Simulation summary

At the HSE06 level, interstitial Si in diamond cubic Si (Fd-3m, no. 227) (charge +1, spin 1/2, about C3v symmetry, nucleus: Si with 4 Si at 2.35 to 2.38 Å, 3.06 Å from the atom with the most spin, mean of 3 alike) (remark: this charge is never the stable one; the isotropic part lacks core polarization) shows an A_iso(²⁹Si) of -17.8 MHz and a ²⁹Si anisotropic hyperfine parameter b (with A∥ = a + 2b) of -1.58 MHz.